Simulation summary

We ran r2SCAN meta-GGA on orthorhombic La₄Y₄Sn₃GeO₂ [Amm2] and found that its formation enthalpy is -1.6 eV per atom.
When Ga2SeS [Cm] is calculated with rVV10, the formation enthalpy is -0.6 eV per atom.
We ran BEEF-vdW on rhombohedral Ru₂PtAg [R3m] (remark: doubtful: it includes the strain energy of another functional's geometry) and found that its formation enthalpy is 0.1 eV per atom.
We ran SG4 on Pt4Au5 [I4/mmm] (remark: doubtful: it includes the strain energy of another functional's geometry) and found that its formation enthalpy is 0.1 eV per atom.
We ran r2SCAN meta-GGA on monoclinic Ba₂Ge₆Te₇Se [Cm] (remark: doubtful: it includes the strain energy of another functional's geometry) and found that its formation enthalpy is -0.5 eV per atom.
When monoclinic CdZnS₂ [Cm] is calculated with r2SCAN+D4, the formation enthalpy is -0.9 eV per atom.
We ran r2SCAN meta-GGA on monoclinic MgYRh₂SnSi [C2/m] and found that its formation enthalpy is -0.8 eV per atom.
When hexagonal ZrTa₂NbN₄ [P-6m2] is calculated with r2SCAN+D3(BJ), the formation enthalpy is -1.5 eV per atom.
When Mg3RhGa2 [Immm] is calculated with r2SCAN+SOC (remark: doubtful: it includes the strain energy of another functional's geometry), the formation enthalpy is -0.4 eV per atom.
When orthorhombic La₃Pd₂Au₃ [Cmcm] is calculated with r2SCAN meta-GGA, the formation enthalpy is -0.9 eV per atom.
We ran optB88-vdW on tetragonal LaSc₂In₃ [P4/mmm] (remark: doubtful: it includes the strain energy of another functional's geometry) and found that its formation enthalpy is -0.5 eV per atom.
We ran DFT (PBEsol) on orthorhombic Ca₆IrAg₅ [Cmmm] and found that its formation enthalpy is -0.3 eV per atom.
We ran PET-MAD-S 1.6 (machine-learned potential) on cubic BaMg₃ [Fm-3m] and found that its formation enthalpy is 0.0 eV per atom.
We ran SevenNet-0 (machine-learned potential) on rhombohedral Nb₃Mo₃Pt₂ [R32] and found that its formation enthalpy is -0.4 eV per atom.
We ran DFT (PBEsol) on orthorhombic AlIn₃PAsSb₂ [Amm2] and found that its formation enthalpy is -0.1 eV per atom.
We ran rev-vdW-DF2 on NbW [Amm2] (remark: doubtful: it includes the strain energy of another functional's geometry) and found that its formation enthalpy is 0.0 eV per atom.